First-principles data

Q: What does TASK give for H interstitial (H_i) near the interface, m-HfO2(001) on a-SiO2 (in m-HfO2, 5.6 Å from interface 2, coordinated to 1 O for q = +1 and 3 Hf for q = -1) (remark: one site in one model; shallow levels aren't counted; its depth differs with its charge)?
A: The stable charge with the Fermi level at the VBM of monoclinic HfO2 is 1 e and the stable charge with the Fermi level at the CBM of monoclinic HfO2 is -1 e.